Simulation summary

We ran PBEsol+DMFT on NiSeO in P213 and found that its maximum dynamically screened moment of a d shell in the paramagnetic state is 0.370 μ_B, its maximum equal-time d-shell moment is 1.149 μ_B and its quasiparticle mass enhancement factor m*/m$_{b}$ is 1.667.

When Co$_{2}$Ga$_{3}$Mg$_{2}$ in C2/m is calculated with PBEsol+DMFT, the maximum dynamically screened moment of a d shell in the paramagnetic state is 0.198 μ_B, the maximum equal-time d-shell moment is 1.337 μ_B and the quasiparticle mass enhancement factor m*/m$_{b}$ is 1.363.

We ran PBEsol+DMFT on gamma-titanium aluminide in P4/mmm (+4.5% shear strain between [110] and [001]) and found that its maximum dynamically screened moment of a d shell in the paramagnetic state is 0.301 μ_B, its maximum equal-time d-shell moment is 1.662 μ_B and its quasiparticle mass enhancement factor m*/m$_{b}$ is 1.299.

When Fe$_{7}$Ni$_{3}$ in C2/m (+1% uniaxial strain along [001]) is calculated with PBEsol+DMFT, the maximum dynamically screened moment of a d shell in the paramagnetic state is 1.648 μ_B, the maximum equal-time d-shell moment is 2.306 μ_B and the quasiparticle mass enhancement factor m*/m$_{b}$ is 3.522.

When cubic perovskite NbO$_{3}$Sr (+1.6% biaxial strain in the (111) plane, other dimensions held) is calculated with PBEsol+DMFT, the maximum dynamically screened moment of a d shell in the paramagnetic state is 0.188 μ_B, the maximum equal-time d-shell moment is 1.497 μ_B and the quasiparticle mass enhancement factor m*/m$_{b}$ is 1.241.

We ran PBEsol+DMFT on CoTa$_{2}$ in I4/mcm and found that its maximum dynamically screened moment of a d shell in the paramagnetic state is 0.080 μ_B, its maximum equal-time d-shell moment is 1.435 μ_B and its quasiparticle mass enhancement factor m*/m$_{b}$ is 1.077.

We ran PBEsol+DMFT on Fe$_{2}$Mn$_{5}$Pt$_{7}$ in P4/mmm (remark: not the ground state) and found that its maximum dynamically screened moment of a d shell in the paramagnetic state is 3.952 μ_B and its maximum equal-time d-shell moment is 4.054 μ_B.

When Fe$_{3}$Ir$_{4}$Si in I4/mmm is calculated with PBEsol+DMFT, the maximum dynamically screened moment of a d shell in the paramagnetic state is 2.452 μ_B and the maximum equal-time d-shell moment is 2.739 μ_B.

When CoFe$_{2}$Ni$_{9}$ in P4/mmm is calculated with PBEsol+DMFT, the maximum dynamically screened moment of a d shell in the paramagnetic state is 2.497 μ_B and the maximum equal-time d-shell moment is 2.727 μ_B.

When F$_{6}$MnPbZn in P312 is calculated with PBEsol+DMFT, the maximum dynamically screened moment of a d shell in the paramagnetic state is 4.913 μ_B and the maximum equal-time d-shell moment is 4.921 μ_B.

When CFe$_{7}$InN in P4/nmm is calculated with PBEsol+DMFT, the maximum dynamically screened moment of a d shell in the paramagnetic state is 2.702 μ_B and the maximum equal-time d-shell moment is 2.885 μ_B.

We ran PBEsol+DMFT on rhombohedral perovskite CuLaO$_{3}$ and found that its maximum dynamically screened moment of a d shell in the paramagnetic state is 0.106 μ_B, its maximum equal-time d-shell moment is 0.941 μ_B and its quasiparticle mass enhancement factor m*/m$_{b}$ is 1.322.

When Fe5Ir in Amm2 is calculated with PBEsol+DMFT, the maximum dynamically screened moment of a d shell in the paramagnetic state is 0.509 μ_B, the maximum equal-time d-shell moment is 1.940 μ_B and the quasiparticle mass enhancement factor m*/m$_{b}$ is 1.626.

We ran PBEsol+DMFT on GeLi$_{2}$MnSe$_{4}$ in I$\bar{4}$2m and found that its maximum dynamically screened moment of a d shell in the paramagnetic state is 4.805 μ_B and its maximum equal-time d-shell moment is 4.826 μ_B.

When LiMnI4 in P2/m is calculated with PBEsol+DMFT, the maximum dynamically screened moment of a d shell in the paramagnetic state is 4.399 μ_B and the maximum equal-time d-shell moment is 4.474 μ_B.

We ran PBEsol+DMFT on Co$_{2}$Nb in P6$_{3}$/mmc (-1.6% biaxial strain in the (0001) plane) and found that its maximum dynamically screened moment of a d shell in the paramagnetic state is 0.272 μ_B, its maximum equal-time d-shell moment is 1.750 μ_B and its quasiparticle mass enhancement factor m*/m$_{b}$ is 1.390.